{"formula": "La2HfO5", "sg": "Cmcm", "case": "at 300 K", "xc": "r2SCAN", "median mean free path of heat carriers [nm]": 31, "thermal-conductivity-weighted median phonon group velocity [km/s]": 2.5, "median relaxation time of heat-carrying phonons [ps]": 8.8}
{"formula": "Sr3RuO6 (strontium ruthenium oxide)", "sg": "R-3", "case": "absolute temperature 600 K", "xc": "r2SCAN", "frequency at which the normalised accumulated lattice thermal conductivity reaches 50% [1/cm]": 48, "frequency at which the normalised accumulated lattice thermal conductivity reaches 90% [1/cm]": 134}
{"formula": "Ba2GaSnAs (barium gallium tin arsenide)", "sg": "P21/m", "case": "conduction electrons", "xc": "HSE06 with spin–orbit coupling", "Seebeck coefficient α for a doping density of 1e+18/cm³ at 600 K [uV/K]": 48, "Seebeck coefficient α for a doping density of 1e+19/cm³ at 600 K [uV/K]": -147, "Seebeck coefficient α for a doping density of 1e+20/cm³ at 600 K [uV/K]": -229, "Seebeck coefficient α for a doping density of 1e+21/cm³ at 600 K [uV/K]": -69}
{"formula": "CoPS", "sg": "Pca21", "xc": "r2SCAN", "remark": "without LO-TO splitting", "maximum zone-center phonon frequency (no LO-TO splitting) [1/cm]": 486}
{"formula": "Ca5P8 (calcium phosphide)", "sg": "C2/m", "xc": "HSE06 with spin–orbit coupling", "intrinsic σ/τ at 900 K [×10¹⁸ per Ω m s]": 0.00011}
{"formula": "BeCN2", "sg": "I-42d", "xc": "r2SCAN", "remark": "signs depend on the cell's orientation", "SHG coefficient d14 [pm/V]": 0.21}
{"formula": "MgSn2O5 (magnesium tin oxide)", "sg": "Cmcm", "xc": "r2SCAN", "highest polar LO phonon frequency [1/cm]": 766}
{"formula": "Ta-Ga-Al compound TaGa2Al", "sg": "I-4m2", "xc": "PBEsol with spin–orbit coupling", "ħω_p [eV]": 1.9, "rms electron speed at E_F [×10⁶ m/s]": 0.40, "ħω_ln [meV]": 19, "root-mean-square phonon energy ħω_2 weighted by electron–phonon coupling [meV]": 24, "λ⟨ω²⟩ [meV²]": 51, "phonon energy at 50% of the integrated e-ph coupling strength λ [meV]": 20}
{"formula": "kiddcreekite (Cu6SnWS8)", "xc": "r2SCAN", "remark": "signs depend on the cell's orientation", "ionic contribution to the electro-optic coefficient r41 [pm/V]": -0.08}
{"formula": "brownmillerite-type Sr2In2O5", "xc": "r2SCAN", "static ε_r": 12.9}
{"formula": "Hg3BeTe4 (mercury beryllium telluride)", "sg": "I-42m", "case": "hole-type charge carriers", "xc": "r2SCAN with spin–orbit coupling", "remark": "The undoped crystal's own electrons and holes change the coefficient by 10 μV/K or more up to 10¹⁹ per cm³ at 600 K and up to 10¹⁹ at 900 K, and the second set's often at heavier doping and lower temperature too. Those values, of which some even have their sign reversed, hang on the gap, and on giving electrons and holes the same relaxation time. r2SCAN usually makes a gap too narrow. HSE06 gives these bands a gap of 0.60 eV", "Seebeck coefficient α for a doping density of 1e+18/cm³ at 900 K [uV/K]": -89, "Seebeck coefficient α for a doping density of 1e+19/cm³ at 900 K [uV/K]": 222, "Seebeck coefficient α for a doping density of 1e+20/cm³ at 900 K [uV/K]": 212, "Seebeck coefficient α for a doping density of 1e+21/cm³ at 900 K [uV/K]": 80}
{"formula": "AgBiSnS3 (silver bismuth tin sulfide)", "sg": "P21/m", "xc": "r2SCAN+rVV10", "F_vib including zero-point energy at 50 K [meV atom⁻¹]": 23, "F_vib including zero-point energy at 100 K [meV atom⁻¹]": 16, "F_vib including zero-point energy at 200 K [meV atom⁻¹]": -12, "F_vib including zero-point energy at 298 K [meV atom⁻¹]": -51, "F_vib including zero-point energy at 600 K [meV atom⁻¹]": -213, "F_vib including zero-point energy at 1000 K [meV atom⁻¹]": -488}
{"formula": "La3RhO6 (lanthanum rhodium oxide)", "sg": "R-3", "case": "conduction electrons", "xc": "HSE06 with spin–orbit coupling", "remark": "The electrons are so heavy that they may hop rather than move in bands, which the calculation assumes", "Seebeck coefficient α for a doping density of 1e+18/cm³ at 600 K [uV/K]": -804, "Seebeck coefficient α for a doping density of 1e+19/cm³ at 600 K [uV/K]": -606, "Seebeck coefficient α for a doping density of 1e+20/cm³ at 600 K [uV/K]": -407, "Seebeck coefficient α for a doping density of 1e+21/cm³ at 600 K [uV/K]": -205}
{"formula": "Ag2SiS3", "sg": "Cmc21", "xc": "r2SCAN with spin–orbit coupling", "carrier concentration n = p in the undoped material at 900 K [cm⁻³]": 1.5e+15}
{"formula": "Ca3MnO4 (calcium manganese oxide)", "sg": "C2/m", "case": "absolute temperature 300 K", "xc": "r2SCAN+U", "median mean free path of heat carriers [nm]": 11, "thermal-conductivity-weighted median phonon group velocity [km/s]": 3.9, "median relaxation time of heat-carrying phonons [ps]": 3.0}
{"formula": "MgZn3Te4 (magnesium zinc telluride)", "sg": "I-42m", "case": "absolute temperature 300 K", "xc": "r2SCAN+rVV10", "phonon thermal conductivity in the a direction inside one 100 nm grain [W/mK]": 4.3, "b-axis κ_ph within one 100 nm crystallite [W/mK]": 4.3, "single-grain lattice thermal conductivity κ_l (c axis, 100 nm grain) [W/mK]": 3.9}
{"formula": "CuSb6O8(SO4)2", "sg": "P-1", "xc": "r2SCAN+rVV10", "centroid of the Cu-projected phonon DOS [1/cm]": 202, "centroid of the Sb-projected phonon DOS [1/cm]": 159, "centroid of the O-projected phonon DOS [1/cm]": 455, "centroid of the S-projected phonon DOS [1/cm]": 656}
{"formula": "SmBO3", "sg": "P-1", "case": "at 600 K", "xc": "r2SCAN", "lattice thermal conductivity along the a axis [W/mK]": 1.9, "phonon thermal conductivity along b [W/mK]": 1.9, "c-axis phonon thermal conductivity k_ph [W/mK]": 1.9}
{"formula": "HoOF", "sg": "R-3m", "case": "holes", "xc": "r2SCAN with spin–orbit coupling", "Seebeck coefficient α for a doping density of 1e+18/cm³ at 900 K [uV/K]": 816, "Seebeck coefficient α for a doping density of 1e+19/cm³ at 900 K [uV/K]": 618, "Seebeck coefficient α for a doping density of 1e+20/cm³ at 900 K [uV/K]": 419, "Seebeck coefficient α for a doping density of 1e+21/cm³ at 900 K [uV/K]": 221}
{"formula": "Pd3S", "sg": "Cmcm", "case": "electrons", "xc": "HSE06 with spin–orbit coupling", "Seebeck coefficient α for a doping density of 1e+18/cm³ at 300 K [uV/K]": 3, "Seebeck coefficient α for a doping density of 1e+19/cm³ at 300 K [uV/K]": 3, "Seebeck coefficient α for a doping density of 1e+20/cm³ at 300 K [uV/K]": 1, "Seebeck coefficient α for a doping density of 1e+21/cm³ at 300 K [uV/K]": -12}
{"formula": "pavonite (AgBi3S5)", "xc": "r2SCAN with spin–orbit coupling", "remark": "The undoped crystal's own electrons and holes change the coefficient by 10 μV/K or more up to 10¹⁹ per cm³ at 600 K and up to 10²⁰ at 900 K, and the second set's often at heavier doping and lower temperature too. Those values, of which some even have their sign reversed, hang on the gap, and on giving electrons and holes the same relaxation time. r2SCAN usually makes a gap too narrow. HSE06 gives these bands a gap of 0.64 eV", "Seebeck coefficient along the most conductive principal axis at 300 K without doping [uV/K]": -304, "Seebeck coefficient along the most conductive principal axis at 600 K without doping [uV/K]": -180, "Seebeck coefficient along the most conductive principal axis at 900 K without doping [uV/K]": -139, "intrinsic Seebeck coefficient along the second most conductive axis at 300 K [uV/K]": 34, "intrinsic Seebeck coefficient along the second most conductive axis at 600 K [uV/K]": 61, "intrinsic Seebeck coefficient along the second most conductive axis at 900 K [uV/K]": 58}
{"formula": "SrCuScS3 (strontium copper scandium sulfide)", "sg": "Cmcm", "case": "absolute temperature 300 K", "xc": "r2SCAN", "phonon thermal conductivity in the a direction inside one 100 nm grain [W/mK]": 3.2, "b-axis κ_ph within one 100 nm crystallite [W/mK]": 1.3, "single-grain lattice thermal conductivity κ_l (c axis, 100 nm grain) [W/mK]": 1.9}
{"formula": "BaSrMnO4 (barium strontium manganese oxide)", "sg": "I4mm", "xc": "r2SCAN+U and HSE06", "maximum e_33 over all directions [C m⁻²]": 0.93, "largest longitudinal piezoelectric modulus d [pC/N]": 5.8, "highest shear-mode piezoelectric charge coefficient [pC/N]": 5.0, "absolute hydrostatic piezoelectric constant d_h [pC/N]": 4.0, "maximum longitudinal piezoelectric voltage coefficient g_33* [mV m/N]": 40.4, "highest thickness coupling coefficient k_t² [%]": 3.4}
{"formula": "holmium orthoferrite perovskite", "lab value": "density = 7.96 g/cm³ (orthorhombic perovskite)", "xc": "r2SCAN+U", "remark": "4f levels left out", "energy above the convex hull [meV atom⁻¹]": 0.0, "crystallographic density D_x [g/cm3]": 8.01, "net magnetic moment excluding 4f moments [μB per formula unit]": 0.00}